First-principles data

When the palladium copper sulfide Pd6Cu5S (space group Immm) is calculated with r2SCAN meta-GGA, the interband imaginary permittivity ε″ at 3 eV is 11 and the interband imaginary permittivity ε″ at 5 eV is 6.1.